Computed values

[PBEsol] Al2CoHf (P4/mmm, #123), neutral B at an interstitial site, relative to the pure elements, supercell of 32 atoms: formation energy = 0.53 eV
[LDA] La8Ge3Se5 (R-3m), P substituting for Se (site 1 of 3), 1 in 10: density of states within about 0.4 eV of the Fermi level = 0.286 states/eV per atom
[r2SCAN+SOC] ZnAgYLa (P4mm, #99): density of states within about 0.4 eV of the Fermi level = 0.856 states/eV per atom
[TM] Ta2TiSi2C5 (P3m1), B substituting for C (next to 4 Si), 1 in 15: density of states within about 0.4 eV of the Fermi level = 0.282 states/eV per atom